Simulation summary

Compound & Space group & Case & Functional & Volume per atom [Å^3/atom] \\
\hline
V4Be2C5 & P-3m1 & no spin & r2SCAN & 8 \\